compound, space group, system, method, remark, result, measured
PdGa, P213, (201) surface, DFT-r2SCAN, -, specific surface energy 1.36 J/m2, -
Ba5La3Zn3TaO15, "P63mc, #186", -, DFT-r2SCAN, -, calculated band gap 4.15 eV, -
Fe5CoB2, "Amm2, #38", -, DFT-r2SCAN, -, formation energy per atom -0.21 eV per atom, -
B3ON2F, "Pmmn, #59", -, r2SCAN+rVV10, -, formation energy per atom -1.95 eV per atom, -
Si2S3, "R-3, #148", -, r2SCAN+rVV10, -, D_calc 2.22 g/cm3; energy relative to competing phases 29 meV/atom; cohesive energy 4.42 eV per atom, -
TiNiGe half-Heusler, -, -, DFT-HSE06, -, "HSE06 Fermi surface complexity factor for electrons 4.3; smallest principal electron effective mass (HSE06) 0.68 mₑ; HSE06 conduction-band effective mass in the heavy-mass direction 0.68 mₑ; minimum same-k energy spacing from the lowest conduction band to the next near the conduction band minimum in HSE06 1.03 eV; assured electron complexity factor (HSE06) 4.3; assured m*_DOS,e (HSE06) 1.79 mₑ", -
TiNbO4, "C2/c, #15", -, r2SCAN+U, -, cell volume per atom 10.5 A^3/atom, -
TaFe6Ge6, "P6/mmm, #191", -, DFT-r2SCAN, -, D_calc 8.95 g/cm3; energy relative to competing phases 29 meV/atom; cohesive energy 4.63 eV per atom; D(EF) 0.49 per eV per atom, -
CuAl4As3TeSe(001), "Imm2, #44", -, DFT-r2SCAN, may be polar, specific surface energy 0.99 J/m2, -
BST50, "P4/mmm, #123", -, DFT-HSE06, -, calculated band gap 3.27 eV, "Ba0.5Sr0.5TiO3 (alloy, Pm-3m): optical gap 3.96 eV (film)"
MgZr4N6, "C2/m, #12", -, DFT-HSE06, -, electronic dielectric constant 7.91; min ω_opt(Γ) 101 1/cm; top of the phonon spectrum at Γ with the LO–TO correction applied 727 1/cm, -
copper titanate, "P1, #1", temperature: 300, Boltzmann equation in r2SCAN+U, without scattering by spins, "κl,avg at T = 300 K from r²SCAN+U 3.95 W/(m K); lowest directional κL at 300 K (r2SCAN+U, phonon BTE) 3.62 W/(m K); κ_lat anisotropy ratio (max/min) at 300 K from BTE calculations using r2SCAN with a Hubbard U correction 1.26", -
beryllium chromate, "I-4, #82", -, r2SCAN+U, -, net spin moment 0.00 μ_B/atom, -
K8NbMo7O24, "Pm-3m, #221", -, DFT-r2SCAN, -, D_calc 5.01 g/cm3; energy relative to competing phases 5 meV/atom; cohesive energy 5.32 eV per atom; D(EF) 0.22 per eV per atom, -
ZnGaPS, "R3m, #160", "temperature: 300, grain: 20", DFT-r2SCAN, -, "c-axis phonon thermal conductivity κph at T = 300 K (Boltzmann transport equation, r²SCAN meta-GGA) 33.10 W/(m K)", -
Zn19Ta14Te18S4, "P-4m2, #115", -, DFT-r2SCAN, -, net spin moment 0.00 μ_B/atom, -
Sc5SiTe5, "C2/m, #12", -, r2SCAN+rVV10, -, shear modulus 40 GPa; modulus of elasticity in tension 99 GPa, -
(NO2)B2F7, "C2, #5", -, r2SCAN+rVV10, -, cell volume per atom 11.8 A^3/atom, -
beta′-lithium nickel phosphate(010), -, -, r2SCAN+U, -, specific surface energy 0.86 J/m2, -
Sr3Ca6Sn2GeS12, "P3m1, #156", -, r2SCAN+rVV10, -, shear modulus 31 GPa, -
Zn2SeS, "P-4m2, #115", -, DD-RSH-CAM with spin-orbit coupling, -, calculated DD-RSH-CAM minimum direct gap minus fundamental gap 0.00 eV, -
Ta3Os, "Pm-3n, #223", -, DFT-r2SCAN, -, formation energy per atom -0.37 eV per atom, -
boron trioxide, "Cc, #9", -, DFT-HSE06, -, calculated direct band gap 9.84 eV; D_calc 3.23 g/cm3; energy relative to competing phases 96 meV/atom, B2O3 (amorphous): density 1.8 g/cm³ (ambient conditions)
CaRhIr(103), "P4122, #91", -, DFT-r2SCAN, -, specific surface energy 1.74 J/m2, -